First-principles data

binary-encounter-Bethe (BEB) theory on G0W0 levels//ωB97X-D3(BJ) run on gaseous Nb(OH)2, name: dihydroxoniobium (remark: not checked against measurements) finished: total electron impact ionisation cross-section at 50 eV = 9.99 Å², total electron impact ionisation cross-section at 70 eV = 10.5 Å², total electron impact ionisation cross-section at 100 eV = 10.2 Å², total electron impact ionisation cross-section at 200 eV = 8.26 Å², total electron impact ionisation cross-section at 500 eV = 4.96 Å², total electron impact ionisation cross-section at 1000 eV = 3.03 Å²
binary-encounter-Bethe (BEB) theory on G0W0 levels//ωB97X-D3(BJ) run on gaseous Zr(NMe2)3(SMe), name: tris(dimethylamido)(methanethiolato)zirconium (remark: not checked against measurements) finished: total electron impact ionisation cross-section at 50 eV = 37.8 Å², total electron impact ionisation cross-section at 70 eV = 39.4 Å², total electron impact ionisation cross-section at 100 eV = 37.9 Å², total electron impact ionisation cross-section at 200 eV = 29.6 Å², total electron impact ionisation cross-section at 500 eV = 17.1 Å², total electron impact ionisation cross-section at 1000 eV = 10.3 Å²
binary-encounter-Bethe (BEB) theory on G0W0 levels//ωB97X-D3(BJ) run on gaseous ZnEt2(py), name: diethyl(pyridine)zinc (remark: not checked against measurements) finished: total electron impact ionisation cross-section at 50 eV = 26.6 Å², total electron impact ionisation cross-section at 70 eV = 28.4 Å², total electron impact ionisation cross-section at 100 eV = 27.9 Å², total electron impact ionisation cross-section at 200 eV = 22.9 Å², total electron impact ionisation cross-section at 500 eV = 13.9 Å², total electron impact ionisation cross-section at 1000 eV = 8.63 Å²
binary-encounter-Bethe (BEB) theory on Hartree-Fock orbitals with an ωB97M-V threshold run on gaseous Mo(CO)4(py), name: tetracarbonyl(pyridine)molybdenum (remark: not checked against measurements) finished: total electron impact ionisation cross-section at 50 eV = 25.1 Å², total electron impact ionisation cross-section at 70 eV = 27.3 Å², total electron impact ionisation cross-section at 100 eV = 27.3 Å², total electron impact ionisation cross-section at 200 eV = 22.6 Å², total electron impact ionisation cross-section at 500 eV = 13.7 Å², total electron impact ionisation cross-section at 1000 eV = 8.44 Å²